r2SCAN predicts that Al₉Ca₄Mn₃Y₂ in C2/m, monoclinic has an average volume per atom of 20.7 A^3/atom.

PBEsol+DMFT at 600 K with a fixed double counting, paramagnetic gives ScTaMn4 in F-43m (double counting: fixed, bands: pbesol, kelvin: 600) a DMFT spectral gap in the paramagnetic state of 0.0 eV, a DMFT mass enhancement of 1.58, a coefficient of the T-linear electronic heat capacity per formula unit in DMFT of 39.3 mJ/(mol K²), a largest screened local moment along one axis from paramagnetic DMFT of 0.58 Bohr magnetons and a largest single-axis instantaneous local moment from dynamical mean-field theory of 2.06 Bohr magnetons.